Computed values

rhombohedral Ti2Mn6B5 in R-3m was studied in PBE, where its net magnetic moment μ equals 0.00 μB/atom.